DFT results

[HSE06@PBE] InGa3S4 in P3m1: calculated minimum direct band gap = 2.056 eV